Calculated properties

* CsSbP2S6 (P3): r2SCAN+rVV10 enthalpy of formation -0.56 eV per atom